DFT results

Q: What does r2SCAN+rVV10 give for tetragonal CsHfO2F [P4/mmm]?
A: The net magnetization is 0.0 Bohr magnetons per atom.

Task: estimate the HSE06 result for rhombohedral barium fluorotitanate [R-3m].
Answer: net magnetization 0.0 Bohr magnetons per atom

Task: estimate the PBE result for orthorhombic Ce2Rh3Si5 [Ibam].
Answer: net magnetization 0.0 Bohr magnetons per atom

Q: What does r²SCAN give for L12 NiPt3 [Pm-3m]?
A: The net magnetization is 0.0 Bohr magnetons per atom.

Q: What does HSE06 give for Cs2KGaF6 [Fm-3m]?
A: The net magnetization is 0.0 Bohr magnetons per atom.

Q: What does r2SCAN+D3 give for trigonal PtTeSe [P3m1]?
A: The net magnetization is 0.0 Bohr magnetons per atom.

Q: What does r2SCAN+rVV10 give for kieserite-type MgSeO4·H2O [C2/c]?
A: The net magnetization is 0.0 Bohr magnetons per atom.

Task: estimate the r2SCAN+U result for trigonal VReCl6 [P312].
Answer: net magnetization 0.0 Bohr magnetons per atom